Crystal	Symmetry	Method	Remark	Result
Ag2CdGeCl6	R3	DFT-PBEsol	-	harmonic mean of the directional hole effective masses 1.505 m_e; G<sub>VRH</sub> 9.20 GPa; aggregate Young's modulus Y (VRH) 25.97 GPa; C<sub>11</sub> 64.63 GPa; C<sub>12</sub> 45.06 GPa
PbGe<sub>3</sub>O<sub>8</sub>	No. 148	HISS+SOC	doubtful	harmonic mean of the directional hole effective masses 1.566 m_e
Ba<sub>2</sub>ScVO<sub>6</sub>	No. 225	DFT-r2SCAN	doubtful: two programs disagree under PBEsol	harmonic mean of the directional hole effective masses 1.434 m_e
BeMg<sub>3</sub>S<sub>3</sub>Se	No. 160	MVS	-	harmonic mean of the directional hole effective masses 0.691 m_e
CaCuTeF	No. 129	DFT-r2SCAN	doubtful	harmonic mean of the directional hole effective masses 0.539 m_e
Ag<sub>3</sub>NbS<sub>2</sub>Se<sub>2</sub>	No. 35	DFT-r2SCAN	-	harmonic mean of the directional hole effective masses 0.714 m_e
Na2ZrCl6	R-3	DFT-r2SCAN	-	harmonic mean of the directional hole effective masses 1.515 m_e
Mg2Bi2AsP	C2	TPSS	doubtful: the gap is so narrow that the bands may be inverted	harmonic mean of the directional hole effective masses 0.111 m_e
RbKNa2SeS	Imm2	r2SCAN+D4	doubtful	harmonic mean of the directional hole effective masses 1.417 m_e
Zn<sub>2</sub>SnSiP<sub>4</sub>	No. 82	r2SCAN+D3(BJ)	-	harmonic mean of the directional hole effective masses 0.256 m_e
MgSc<sub>2</sub>Se<sub>4</sub>	No. 166	r2SCAN+rVV10	-	harmonic mean of the directional hole effective masses 1.155 m_e
Zn<sub>2</sub>Al<sub>2</sub>O<sub>5</sub>	No. 46	r2SCAN+D3(BJ)	doubtful	harmonic mean of the directional hole effective masses 1.905 m_e
MgCd<sub>2</sub>ZnTe<sub>4</sub>	No. 160	DFT-PBEsol	-	harmonic mean of the directional hole effective masses 0.211 m_e; G<sub>VRH</sub> 14.77 GPa; aggregate Young's modulus Y (VRH) 39.61 GPa; C<sub>11</sub> 64.25 GPa; C<sub>12</sub> 30.93 GPa
LiNbRhIn	F-43m	mBJ	-	harmonic mean of the directional hole effective masses 0.284 m_e
ScTaO<sub>4</sub>	No. 14	MGGAC	-	harmonic mean of the directional hole effective masses 2.489 m_e
Au<sub>2</sub>WS<sub>4</sub>	No. 121	DFT (LDA)	-	harmonic mean of the directional hole effective masses 0.599 m_e; G<sub>VRH</sub> 24.67 GPa; aggregate Young's modulus Y (VRH) 61.90 GPa; C<sub>11</sub> 138.5 GPa; C<sub>12</sub> 28.82 GPa
CdInSbS	R3m	mBJ	-	harmonic mean of the directional hole effective masses 0.181 m_e
K<sub>2</sub>PbSnSb<sub>2</sub>	No. 156	DFT-r2SCAN	-	harmonic mean of the directional hole effective masses 0.305 m_e
GaAlAsSb	Pmc21	DFT-r2SCAN	-	harmonic mean of the directional hole effective masses 0.172 m_e
NaMg<sub>4</sub>Sb<sub>3</sub>	No. 166	DFT-r2SCAN	-	harmonic mean of the directional hole effective masses 0.332 m_e
Al<sub>4</sub>SbBi<sub>3</sub>	No. 215	TASK	-	harmonic mean of the directional hole effective masses 0.134 m_e
Cd<sub>2</sub>Zn<sub>2</sub>S<sub>3</sub>Se	No. 38	DFT (LDA)	-	harmonic mean of the directional hole effective masses 0.253 m_e
Ba<sub>3</sub>SrI<sub>4</sub>Br<sub>4</sub>	No. 6	DFT-r2SCAN	-	harmonic mean of the directional hole effective masses 0.914 m_e; maximum zone-centre vibrational frequency of the computational cell 125.5 cm⁻¹; enthalpy of mixing ΔH<sub>mix</sub> from the Pnma end members BaIBr and SrIBr 3.504 meV atom⁻¹
ZnVO3	Cmcm	SOGGA	-	harmonic mean of the directional hole effective masses 8.293 m_e; largest single-site spin moment (m<sub>max</sub>) 0.994 μB
Sn<sub>2</sub>Si<sub>7</sub>Ge	No. 8	DFT-HSE06	-	harmonic mean of the directional hole effective masses 0.183 m_e; enthalpy of mixing ΔH<sub>mix</sub> from the C2/m end members SnSi<sub>4</sub> and SnGe<sub>4</sub> 6.405 meV atom⁻¹
BaAu<sub>2</sub>SiSe<sub>4</sub>	No. 23	DFT-PBEsol	-	harmonic mean of the directional hole effective masses 0.321 m_e; G<sub>VRH</sub> 9.65 GPa; aggregate Young's modulus Y (VRH) 26.39 GPa; ν (Hill average) 0.368; polycrystalline P-wave velocity 2.587 km/s
CsRbK<sub>2</sub>Au<sub>2</sub>Bi<sub>2</sub>	No. 6	DFT-r2SCAN	doubtful	harmonic mean of the directional hole effective masses 1.649 m_e
Rb<sub>3</sub>ClBr<sub>2</sub>	No. 164	TM	-	harmonic mean of the directional hole effective masses 1.806 m_e
Cs<sub>2</sub>KTl<sub>3</sub>I<sub>6</sub>	No. 8	DFT-PBEsol	-	harmonic mean of the directional hole effective masses 1.702 m_e; G<sub>VRH</sub> 5.11 GPa; aggregate Young's modulus Y (VRH) 13.60 GPa; maximum zone-centre vibrational frequency of the computational cell 96.91 cm⁻¹; enthalpy of mixing ΔH<sub>mix</sub> from the R3m end members KTlI<sub>2</sub> and CsTlI<sub>2</sub> 3.034 meV atom⁻¹; ν (Hill average) 0.332
RbCdYBr<sub>6</sub>	No. 149	DFT-PBEsol	doubtful: two programs disagree under PBEsol	harmonic mean of the directional hole effective masses 3.357 m_e
Al8P4As3Sb	P3m1	DFT-PBEsol	doubtful: the gap is so narrow that the bands may be inverted	harmonic mean of the directional hole effective masses 0.282 m_e
K<sub>4</sub>H<sub>3</sub>F	No. 139	DFT-r2SCAN	-	harmonic mean of the directional hole effective masses 1.302 m_e